Simulation summary

a mean-field microkinetic model on optB88-vdW//rev-vdW-DF2 (worse than guessing on published processes) run on thermal ALD of CoSi₂ on Si-terminated CoSi₂(111) using Co(iPr-amd)2 followed by SiH₃CH₃, doses: 10 Pa for 2 s then 100 Pa for 10 s, with 5 s purges, iPr-amd: N,N'-diisopropylacetamidinate (remark: this model missed its lab check; growth from the precursor alone may be false; the precursor already loosens a ligand as it lands; the model has no sink for the precursor's carbon, so any that stays limits growth; saturation is unsure, as dense layers rebuild the surface; self-limited growth, with solid Si3N4 favoured; growth that counts as self-limited may still rise with the dose) finished: net Co deposition per ALD cycle at 400 °C = 7.8 atoms/nm², net Si deposition per ALD cycle at 400 °C = 16 atoms/nm²
a mean-field microkinetic model on optB88-vdW//rev-vdW-DF2 (worse than guessing on published processes) run on thermal ALD of CoSi on Co/Si-terminated CoSi(100) from Co(tmeda)Cl2, then Si3H8, doses: 10 Pa for 2 s then 100 Pa for 10 s, with 5 s purges, tmeda: tetramethylethylenediamine (remark: this model missed its lab check; growth from the precursor alone may be false; the precursor already loosens a ligand as it lands; the model has no sink for the precursor's carbon, so any that stays limits growth; some by-products' volatility is assumed; unlimited, CVD-like growth from an endless supply of gas, off the film's composition, with solid C favoured; the amount may depend on the film's assumed reach) finished: net Co deposition per ALD cycle at 400 °C = 39 atoms/nm², net Si deposition per ALD cycle at 400 °C = 78 atoms/nm²